Calculated properties

With GGA-PBEsol, we obtain for CuPd₃ (Cmmm, #65) a DOS near EF (about ±0.2 eV) of 1.105 states/eV per atom. Calculations on a two-dimensional structure of ReSSe with PBEsol+SOC yield a DOS near EF (about ±0.2 eV) of 0.597 states/eV per atom. Calculations on O₆SrTi₂Zr (P4/mmm, #123) (pressure: 8 GPa) with GGA-PBEsol yield a DOS near EF (about ±0.2 eV) of 0.455 states/eV per atom. Calculations on PtS₄Ta (P2/m, #10) with r2SCAN+D3(BJ) yield a DOS near EF (about ±0.2 eV) of 0.543 states/eV per atom. With GGA-PBEsol, we obtain for FeSb2 (Pnnm) (remark: doubtful) a DOS near EF (about ±0.2 eV) of 0.457 states/eV per atom. Calculations on AgAl (P6̄m2, #187) with GGA-PBEsol yield a DOS near EF (about ±0.2 eV) of 0.240 states/eV per atom and an average band velocity magnitude at EF of 9.953 10⁵ m/s. Calculations on B₄CrSc (Pmmm, #47) with GGA-PBE yield a DOS near EF (about ±0.2 eV) of 0.230 states/eV per atom, a near-EF spin polarization of 26.76 % and a highest spin magnetic moment among all atomic sites of 1.236 μ_B. Calculations on CNZr₂ (P4/mmm, #123) (pressure: 8 GPa) with LDA yield a DOS near EF (about ±0.2 eV) of 0.247 states/eV per atom and an average band velocity magnitude at EF of 8.093 10⁵ m/s. With LDA, we obtain for AuNiO₂ (P6₃/mmc, #194) a DOS near EF (about ±0.2 eV) of 0.625 states/eV per atom, a near-EF spin polarization of 39.20 % and a highest spin magnetic moment among all atomic sites of 0.386 μ_B. Calculations on PtPd2NiSi4 (P4mm) (-3.6% biaxial strain in the (001) plane, other dimensions held) with PW91 (remark: doubtful: the k-mesh, or the interpolation on it, may be too coarse) yield a DOS near EF (about ±0.2 eV) of 0.255 states/eV per atom. With BLYP, we obtain for titanium nitride (P6₃/mmc, #194) a DOS near EF (about ±0.2 eV) of 0.545 states/eV per atom. Experimentally, Ni (Fm-3m) has a shear modulus of 78 GPa (approximate value), a Young's modulus of 207 GPa (bulk) and a C11 of 250.8 GPa (fcc, single crystal, 300 K). With GGA-PBEsol, we obtain for nickel (Fm3̄m, #225) a DOS near EF (about ±0.2 eV) of 1.660 states/eV per atom, an average band velocity magnitude at EF of 2.847 10⁵ m/s, a near-EF spin polarization of -79.52 %, a shear modulus (VRH average) of 107.5 GPa, an E_VRH of 278.6 GPa and an elastic modulus C11 of 316.7 GPa.